DFT results

Compound	Case	Method	Fe–N(ring) WBI	Minimum Fe–water Wiberg bond order	Maximum iron–water bond order (Wiberg)
Fe(C$_3$H$_3$NS)(H$_2$O)$_5$³⁺ (aq)	octahedral, sextet, ligand bound by 1 ring N; ligand, in any protonation state: thiazole	ωB97M-V/SMD//B3LYP-D4 with no outer waters	0.31	0.23	0.26